Compound & Space group & Case & Method & Remark & Result \\
\hline
Ge3 La4 & I$\bar{4}$3d, #220 & n-type conduction & r2SCAN + SOC & The undoped crystal's own electrons and holes change the coefficient by 10 μV/K or more up to 10²⁰ per cm³ at 300 K, up to 10²⁰ at 600 K and up to 10²¹ at 900 K, and the second set's often at heavier doping and lower temperature too. Those values, of which some even have their sign reversed, hang on the overlap, and on giving electrons and holes the same relaxation time. r2SCAN can close a real gap. HSE06 gives these bands no gap & peak thermoelectric power factor per relaxation time at 300 K 13 ×10¹⁰ W/(m K² s); peak thermoelectric power factor per relaxation time at 600 K 28 ×10¹⁰ W/(m K² s); peak thermoelectric power factor per relaxation time at 900 K 33 ×10¹⁰ W/(m K² s) \\
As3 Ba2 Cd2 & C2/m, #12 & - & r2SCAN+rVV10 & - & one-dimensional rms displacement of Ba atoms at 298 K 0.101 Å; one-dimensional rms displacement of Cd atoms at 298 K 0.112 Å; one-dimensional rms displacement of As atoms at 298 K 0.098 Å \\
Ag1 In1 La2 S5 & Cmc2$_{1}$, #36 & - & r²SCAN & signs depend on the cell's orientation & electronic contribution to the electro-optic coefficient r51 -0.59 pm/V; electronic contribution to the electro-optic coefficient r23 0.24 pm/V; electronic contribution to the electro-optic coefficient r13 -0.59 pm/V; electronic contribution to the electro-optic coefficient r33 0.07 pm/V; electronic contribution to the electro-optic coefficient r42 0.24 pm/V \\
B1 Cs1 Li2 S3 & Pnma, #62 & - & r²SCAN & - & one-dimensional rms displacement of Cs atoms at 298 K 0.177 Å; one-dimensional rms displacement of Li atoms at 298 K 0.149 Å; one-dimensional rms displacement of B atoms at 298 K 0.125 Å; one-dimensional rms displacement of S atoms at 298 K 0.149 Å \\
BaSm2ZnO5 & Pnma & at 300 K & r²SCAN & - & phonon frequency below which 50% of the heat is carried for a grain size of 100 nm 56 cm-1; phonon frequency below which 90% of the heat is carried for a grain size of 100 nm 256 cm-1 \\
Ca1 Mn2 O5 S2 Sr3 & I$\bar{4}$m2, #119 & at 600 K & r²SCAN & - & κ$_{ph}$ 2.2 W/(m·K); phonon thermal conductivity of the isotopically pure crystal 2.2 W/(m·K); phonon thermal conductivity κ$_{ph}$ in grains of size 100 nm 1.9 W/(m·K); lattice component of thermal diffusivity 0.91 mm²/s; C$_{V}$/V 2.39 MJ/(m³ K); heat-capacity-weighted anharmonic phonon linewidth as a percentage of frequency 6.4 \\
Ga3 O7 V1 & R3m, #160 & n-type conduction & r2SCAN + SOC & The electrons are so heavy that they may hop rather than move in bands, which the calculation assumes & S at carrier concentration 1e+18 cm⁻³ and T = 300 K -840 uV/K; S at carrier concentration 1e+19 cm⁻³ and T = 300 K -641 uV/K; S at carrier concentration 1e+20 cm⁻³ and T = 300 K -443 uV/K; S at carrier concentration 1e+21 cm⁻³ and T = 300 K -245 uV/K \\
Ca4 Cu3 P5 Zn2 & P6$_{3}$/mmc, #194 & holes & r2SCAN + SOC & The undoped crystal's own electrons and holes change the coefficient by 10 μV/K or more up to 10¹⁹ per cm³ at 300 K, up to 10¹⁹ at 600 K and up to 10²⁰ at 900 K, and the second set's often at heavier doping and lower temperature too. Those values hang on the gap, and on giving electrons and holes the same relaxation time. r2SCAN usually makes a gap too narrow. HSE06 gives these bands a gap of 0.59 eV & S at carrier concentration 1e+18 cm⁻³ and T = 300 K 128 uV/K; S at carrier concentration 1e+19 cm⁻³ and T = 300 K 185 uV/K; S at carrier concentration 1e+20 cm⁻³ and T = 300 K 57 uV/K \\
Ca1 Ge3 & I4/mmm, #139 & - & r²SCAN & - & ħω_p 4.8 eV; root mean square electron velocity on the Fermi surface 0.72 ×10⁶ m/s; electron–phonon coupling-weighted log-average phonon energy ħω_log 11 meV; root-mean-square phonon energy ħω_2 weighted by electron–phonon coupling 13 meV; λ⟨ω²⟩ 170 meV²; phonon energy at 50% of the integrated e-ph coupling strength λ 10 meV \\
B2 Be1 Na2 O5 & C2/c, #15 & at 300 K & r²SCAN & - & median phonon group velocity (heat-carrying modes, minimum-κ direction) 1.8 km s⁻¹; median phonon lifetime (heat-carrying modes, minimum-κ direction) 3.2 ps \\
Ba1 F6 Si1 & R$\bar{3}$m, #166 & - & r²SCAN & - & percent change in lattice parameter a per 1% change in volume 0.35; percent expansion of the c axis for 1% volume expansion 0.30 \\
As3 Mg2 P1 Si2 & C2, #5 & - & r²SCAN & signs depend on the cell's orientation & piezoelectric modulus d$_{14}$ 3.8 pC/N; piezoelectric modulus d$_{16}$ -3.7 pC/N; piezoelectric modulus d$_{21}$ -1.0 pC/N; piezoelectric modulus d$_{22}$ -0.1 pC/N; piezoelectric modulus d$_{23}$ 1.2 pC/N; piezoelectric modulus d$_{25}$ 0.6 pC/N \\